DFT results

We ran TASK on SrZnF4 (I41/a) and found that its calculated electronic band gap is 7.98 eV.
We ran HSE on orthorhombic NO4Tl (Pcca) and found that its calculated electronic band gap is 1.40 eV.
We ran r²SCAN on triclinic Al2F3H3 (P1) and found that its calculated electronic band gap is 5.43 eV.
When Sr3GaP3 (Cmce) is calculated with HSE, the calculated electronic band gap is 1.40 eV.